DFT results

Q: What does PBEsol give for TiSi3C4 (space group #115)?
A: The E_form is -0.1 eV/atom.

Q: What does PBEsol give for La3Zn2Si (space group #65)?
A: The room-temperature resistivity is 105 μΩ-cm.

Task: estimate the PBEsol result for ZrV2C (space group Cmcm) (remark: without LO-TO splitting).
Answer: highest phonon wavenumber at q = 0 (without LO–TO splitting) 510 cm-1

Task: estimate the PET-MAD-S 1.6+D3(BJ) (machine-learned potential) result for CsZnAs (space group #12).
Answer: polycrystalline shear modulus in the Voigt-Reuss-Hill approximation 12.84 GPa, Hill Young's modulus EH 32.47 GPa, νH 0.264, isotropic aggregate VP 2.893 km s⁻¹, aggregate shear-wave velocity VS 1.638 km s⁻¹ and θD from the mean sound velocity 171.5 K

Task: estimate the PBEsol result for Na2CaSnCl6 (space group R3).
Answer: E_form -1.8 eV/atom

Q: What does PET-MAD-S 1.6 (machine-learned potential) give for ordered Ba0.5Sr0.5SnN2 (space group #82) (under uniaxial strain of -1% in the [110] direction)?
A: The mean atomic volume is 18 Å³ per atom.

Q: What does r²SCAN+rVV10 give for NiCu2 (space group P-3m1)?
A: The E_form is 0.0 eV/atom.

Task: estimate the HSE06 result for LaInSe2 (space group #160).
Answer: calculated Eg^dir 2.313 eV

Q: What does r2SCAN give for HfCu2Al (space group #194) (in the TiCu2Al lattice)?
A: The mean NN distance is 2.480 Å and the average Hf-site bond length (8 nearest neighbors) is 2.644 Å.

Task: estimate the r2SCAN result for ordered Ta0.25Nb0.75As (space group #5).
Answer: mean atomic volume 18 Å³ per atom

Q: What does HSE03 give for Ta5Mo (space group #164)?
A: The lowest optical phonon frequency at Γ (imaginary shown as negative) is 104.1 cm-1.

Task: estimate the PET-MAD-S 1.6 (machine-learned potential) result for ordered Ga0.5Al0.5P (space group #115) (pressure: 4.5 GPa).
Answer: isotropic average of the lattice thermal conductivity tensor at 300 K 58.52 W/m·K, lattice thermal conductivity perpendicular to the c axis at 300 K 62.82 W/m·K, κL,c(300 K) 49.91 W/m·K and average lattice thermal conductivity of the isotopically pure crystal at 300 K 60.21 W/m·K